Computed values

- YNi2Si (yttrium nickel silicide) (space group P6_3/mmc, no. 194): r2SCAN interband part of Im ε(ω) at a photon energy of 0.5 eV 66, interband part of Im ε(ω) at a photon energy of 0.75 eV 25, interband part of Im ε(ω) at a photon energy of 1 eV 12, interband part of Im ε(ω) at a photon energy of 1.25 eV 7.9, interband part of Im ε(ω) at a photon energy of 1.5 eV 10, interband part of Im ε(ω) at a photon energy of 2 eV 14